Calculated properties

At the DFT-PBEsol level, dicobalt boride (Co2B) [I4/mcm, #140] (under biaxial strain of +2.4% in the (001) plane) shows a magnetization M of 0.60 μB per atom. In the lab, unstrained Co2B (Al2Cu type, I4/mcm) shows a saturation moment per atom of 0.507 μB (bulk magnetic measurements).
At the LDA+U level, Ba3FeSn2O9 [P-3m1] shows a magnetization M of 0.28 μB per atom.